Computed values

At the WC level, rosiaite-type manganese(II) antimonate shows a calculated occupied-unoccupied gap of 0.286 eV. According to BEEF-vdW, the point defect Ru_Y in rock-salt yttrium(III) nitride (sublattice concentration 1/16) (remark: doubtful: the cell's symmetry or starting geometry may have kept it from a lower structure) has a calculated occupied-unoccupied gap of 0.000 eV. At the rSCAN level, the point defect Ge_As (next to 1 Cs, 3 K and 7 Rb) in K2Rb3CsAs2 (#156) (sublattice concentration 1/8) shows a calculated occupied-unoccupied gap of 0.000 eV. According to HSE06, the point defect V_Sb^{×} (site 2 of 8) in Al2Ga5InSb8 (#1) (calculated in a cell of 32 atoms) has a calculated occupied-unoccupied gap of 0.000 eV. According to HSEsol, a neutral I vacancy in KMnSbI6 (P312) (27-atom cell) has a calculated occupied-unoccupied gap of 1.403 eV, a total spin magnetic moment of the cell of 16 μB and a largest local spin magnetic moment μ_spin of 4.515 μB. At the LDA level, the point defect N_O (next to 2 Pb) in potassium metaplumbate (#36) (sublattice concentration 1/18) shows a calculated occupied-unoccupied gap of 0.280 eV. According to PBEsol, Te substituting for As in In6N2P3As (Cm) (1 in 4) has a calculated occupied-unoccupied gap of 0.000 eV. At the LDA level, Zn substituting for Cd in CdHg3STe3 (Amm2) (1 in 4) shows a calculated occupied-unoccupied gap of 0.000 eV.